First-principles data

Within transition-state theory on ωB97M-V//r2SCAN+rVV10, the reaction Ge-H* + SiMe3(NMe2) → Ge-SiMe3* + HNMe2 (SiMe3(NMe2) = (dimethylamino)trimethylsilane) on H-terminated Si0.5Ge0.5(100)-(2×1) (one H per dimer atom) (1.22 nm² surface unit cell, gas-phase pressure of 10 Pa) (remark: r2SCAN+rVV10 missed its lab check on sticking probabilities; one random arrangement of the alloy) is found to have a Arrhenius activation energy of the reaction from the adsorbed state (250 °C) of 1.16 eV, a log10 of the rate constant of the reaction from the adsorbed state in s⁻¹ (250 °C) of -0.1, a log10 of the reverse rate constant in s⁻¹ (250 °C) of 1.0 and a log10 of the reaction probability per collision (250 °C) of -12.8.
Within transition-state theory on r2SCAN+rVV10, the reaction Hf(NMe2)4 → C8H23HfN4* + H* (by C-H scission; Hf(NMe2)4 = tetrakis(dimethylamido)hafnium) at a full inhibitor layer of acetic acid (bound by AcOH → C2H3O2* + ½ H2; 6.8 per nm²), less one molecule per cell, on bare (0001) face of cobalt (1.47 nm² surface unit cell, gas-phase pressure of 10 Pa) (remark: not checked against measurements; an unconfirmed saddle; with estimated vibrations) is found to have a Arrhenius activation energy of the reaction from the adsorbed state (250 °C) of 1.32 eV, a log10 of the prefactor of the reaction from the adsorbed state in s⁻¹ (250 °C) of 9.9, a log10 of the rate constant of the reaction from the adsorbed state in s⁻¹ (250 °C) of -2.8 and a log10 of the reaction probability per collision (250 °C) of -17.1.
Within transition-state theory on ωB97M-V//r2SCAN+rVV10, the reaction N-H* + HfI4 → N-HfI3* + HI at a full inhibitor layer of acetic acid (bound by AcOH + NH2* → C2H3O2* + NH3; 4.3 per nm²) on amorphous Si3N4, surface groups: 4.3 NH2/nm² + 4.3 NH/nm² (1.16 nm² surface unit cell, gas-phase pressure of 10 Pa) (remark: not checked against measurements; its edge-sharing tetrahedra may be unusually reactive; one patch of a glass that a learned potential made; the slab has a lower form; with estimated vibrations) is found to have a Arrhenius activation energy of the reaction from the adsorbed state (250 °C) of 1.69 eV, a log10 of the rate constant of the reaction from the adsorbed state in s⁻¹ (250 °C) of -3.2, a log10 of the reverse rate constant in s⁻¹ (250 °C) of 9.5 and a log10 of the reaction probability per collision (250 °C) of -5.7.
The reaction C2H3O2* + H2 → AcOH + H* at a full inhibitor layer of acetic acid (bound by AcOH + OH* → C2H3O2* + H2O; 0.7 per nm²) on methylated a-SiO2 representing SiOCH, with surface densities of 2.8 nm⁻² for Si-CH3 and 1.4 nm⁻² for OH (1.45 nm² surface unit cell, gas-phase pressure of 10 Pa) was studied in transition-state theory on r2SCAN+rVV10 (remark: this method missed its lab check on layers' densities and losses; one patch of a glass that a learned potential made; the slab may have a lower form), where its Arrhenius activation energy of the reaction from the adsorbed state (250 °C) equals 1.49 eV, its log10 of the prefactor of the reaction from the adsorbed state in s⁻¹ (250 °C) equals 9.6, its log10 of the rate constant of the reaction from the adsorbed state in s⁻¹ (250 °C) equals -4.7, its log10 of the reverse rate constant in s⁻¹ (250 °C) equals 5.1, its Arrhenius activation energy of desorption of the gaseous product (250 °C) equals 0.35 eV and its log10 of the prefactor of desorption of the gaseous product in s⁻¹ (250 °C) equals 16.1.
Within transition-state theory on optB88-vdW//r2SCAN+rVV10, the reaction Ru(tmm)(CO)3 → Ru(tmm)(CO)2* + CO* (Ru(tmm)(CO)3 = tricarbonyl(trimethylenemethane)ruthenium) at a full inhibitor layer of aniline (bound by aniline → aniline*; 1.8 per nm²), less one molecule per cell, on bare (111) face of platinum (1.67 nm² surface unit cell, gas-phase pressure of 10 Pa) (remark: not checked against measurements; with estimated vibrations) is found to have a Arrhenius activation energy of the reaction from the adsorbed state (250 °C) of 0.32 eV, a log10 of the rate constant of the reaction from the adsorbed state in s⁻¹ (250 °C) of 10.0, a log10 of the reverse rate constant in s⁻¹ (250 °C) of 8.0 and a log10 of the forward rate per site in s⁻¹, ignoring the reverse reaction (250 °C) of 4.2.
Within transition-state theory on r2SCAN+rVV10, the reaction O-H* + HfCl4 → O-HfCl3* + HCl on Cu2O(100) with 5.6 bridging OH per nm² (a model of copper's native oxide) (1.43 nm² cell, gas at 10 Pa) (remark: this method missed its lab check on sticking probabilities; with estimated vibrations) is found to have a Arrhenius activation energy of the reaction from the adsorbed state (250 °C) of 0.83 eV, a log10 of the prefactor of the reaction from the adsorbed state in s⁻¹ (250 °C) of 13.2, a log10 of the rate constant of the reaction from the adsorbed state in s⁻¹ (250 °C) of 5.2, a log10 of the reverse rate constant in s⁻¹ (250 °C) of 12.5 and a log10 of the reaction probability per collision (250 °C) of 0.0.
Within transition-state theory on ωB97M-V//r2SCAN+rVV10, the reaction O-H* + HfCl4 → O-HfCl3* + HCl on amorphous InGaZnO4 surface with an OH density of 6.9 nm⁻² (1.16 nm² surface unit cell, gas-phase pressure of 10 Pa) (remark: r2SCAN+rVV10 missed its lab check on sticking probabilities; includes a rearrangement of the surface; one patch of a glass that a learned potential made; the adsorbed molecule has a nearly broken bond; the slab has a lower form) is found to have a Arrhenius activation energy of the reaction from the adsorbed state (250 °C) of 1.56 eV and a log10 of the rate constant of the reaction from the adsorbed state in s⁻¹ (250 °C) of -2.3.
The reaction Ru(PhEt)(Et-chd) → Ru(PhEt)* + Et-chd* (Ru(PhEt)(Et-chd) = (1-ethyl-1,4-cyclohexadiene)(ethylbenzene)ruthenium) at a full inhibitor layer of pyridine (bound by pyridine → pyridine*; 2.5 per nm²), less one molecule per cell, on bare (0001) face of ruthenium (1.57 nm² surface unit cell, gas-phase pressure of 10 Pa) was studied in transition-state theory on rev-vdW-DF2//r2SCAN+rVV10 (remark: not checked against measurements; from a constrained structure, not a true saddle; the top may be a constrained point on the way into the layer; with estimated vibrations), where its Arrhenius activation energy of the reaction from the adsorbed state (250 °C) equals 0.62 eV, its log10 of the rate constant of the reaction from the adsorbed state in s⁻¹ (250 °C) equals 7.1, its log10 of the reverse rate constant in s⁻¹ (250 °C) equals -1.5 and its log10 of the reaction probability per collision (250 °C) equals 0.0.
The reaction O-H* + Ru(EtCp)2 → O-Ru(EtCp)* + EtCpH (Ru(EtCp)2 = bis(ethylcyclopentadienyl)ruthenium) at a full inhibitor layer of ethanol (bound by EtOH + OH* → C2H5O* + H2O; 4.5 per nm²), less one molecule per cell, on monoclinic ZrO2(-111), hydroxylated (4.5 bridging OH per nm²) (1.33 nm² surface unit cell, gas-phase pressure of 10 Pa) was studied in transition-state theory on ωB97M-V//r2SCAN+rVV10 (remark: not checked against measurements; with estimated vibrations), where its Arrhenius activation energy of the reaction from the adsorbed state (250 °C) equals 2.73 eV, its log10 of the rate constant of the reaction from the adsorbed state in s⁻¹ (250 °C) equals -13.8, its log10 of the reverse rate constant in s⁻¹ (250 °C) equals 8.0, its Arrhenius activation energy of desorption of the gaseous product (250 °C) equals 0.88 eV, its log10 of the rate constant of desorption of the gaseous product in s⁻¹ (250 °C) equals 11.4 and its log10 of the reaction probability per collision (250 °C) equals -23.0.
Within transition-state theory on rev-vdW-DF2//r2SCAN+rVV10, the reaction MoCl5 → MoCl4* + Cl* at a full inhibitor layer of hexafluoroacetylacetone (enol) (bound by Hhfac → C5HO2F6* + ½ H2; 2.6 per nm²) on bare Mo(110) (1.54 nm² cell, gas at 10 Pa) (remark: not checked against measurements; from a constrained structure, not a true saddle; the top may be a constrained point on the way into the layer; with estimated vibrations) is found to have a Arrhenius activation energy of the reaction from the adsorbed state (400 °C) of 1.03 eV, a log10 of the rate constant of the reaction from the adsorbed state in s⁻¹ (400 °C) of 4.5 and a log10 of the forward rate per site in s⁻¹, ignoring the reverse reaction (400 °C) of -6.2.
The reaction Hf(OtBu)4 → C16H35HfO4* + H* (by C-H scission; Hf(OtBu)4 = tetrakis(tert-butoxo)hafnium) at a full inhibitor layer of acetylacetone (enol) (bound by Hacac → C5H7O2* + ½ H2; 2.7 per nm²) on bare Cu(111) (1.48 nm² cell, gas at 10 Pa) was studied in transition-state theory on rev-vdW-DF2//r2SCAN+rVV10 (remark: not checked against measurements; the inhibitors move aside, over an unknown barrier; with estimated vibrations), where its Arrhenius activation energy of the reaction from the adsorbed state (250 °C) equals 1.32 eV, its log10 of the rate constant of the reaction from the adsorbed state in s⁻¹ (250 °C) equals -1.2, its log10 of the reverse rate constant in s⁻¹ (250 °C) equals 5.3 and its log10 of the reaction probability per collision (250 °C) equals -18.1.
Within transition-state theory on r2SCAN+rVV10, the reaction MoO2Cl2 → MoOCl2* + O* at a full inhibitor layer of 3-hexyne (bound by hexyne → C6H9* + ½ H2; 3.4 per nm²) on bare (110) face of tungsten (1.48 nm² surface unit cell, gas-phase pressure of 10 Pa) (remark: not checked against measurements; from a constrained structure, not a true saddle; the top may be a constrained point on the way into the layer; with estimated vibrations) is found to have a Arrhenius activation energy of the reaction from the adsorbed state (400 °C) of 0.26 eV, a log10 of the prefactor of the reaction from the adsorbed state in s⁻¹ (400 °C) of 12.0, a log10 of the rate constant of the reaction from the adsorbed state in s⁻¹ (400 °C) of 10.1, a log10 of the reverse rate constant in s⁻¹ (400 °C) of -8.4 and a log10 of the reaction probability per collision (400 °C) of -2.8.